{"formula": "SmScSi", "sg": "I4/mmm", "xc": "DFT-r2SCAN", "vibrational free energy (50 K) [meV/atom]": 31, "vibrational free energy (100 K) [meV/atom]": 27, "vibrational free energy (200 K) [meV/atom]": 9, "vibrational free energy (298 K) [meV/atom]": -21, "vibrational free energy (600 K) [meV/atom]": -154, "vibrational free energy (1000 K) [meV/atom]": -390}
{"formula": "MnSn2Te4", "sg": "C2/m", "xc": "r²SCAN+rVV10", "vibrational free energy (50 K) [meV/atom]": 16, "vibrational free energy (100 K) [meV/atom]": 8, "vibrational free energy (200 K) [meV/atom]": -24, "vibrational free energy (298 K) [meV/atom]": -68, "vibrational free energy (600 K) [meV/atom]": -246, "vibrational free energy (1000 K) [meV/atom]": -542}
{"formula": "Cu2GaInO4", "sg": "P-3m1, no. 164", "xc": "DFT-r2SCAN", "vibrational free energy (50 K) [meV/atom]": 60, "vibrational free energy (100 K) [meV/atom]": 57, "vibrational free energy (200 K) [meV/atom]": 46, "vibrational free energy (298 K) [meV/atom]": 26, "vibrational free energy (600 K) [meV/atom]": -72, "vibrational free energy (1000 K) [meV/atom]": -257}
{"formula": "AuCaLaTe3", "sg": "Cmcm, no. 63", "xc": "r²SCAN+rVV10", "vibrational free energy (50 K) [meV/atom]": 16, "vibrational free energy (100 K) [meV/atom]": 7, "vibrational free energy (200 K) [meV/atom]": -25, "vibrational free energy (298 K) [meV/atom]": -69, "vibrational free energy (600 K) [meV/atom]": -249, "vibrational free energy (1000 K) [meV/atom]": -548}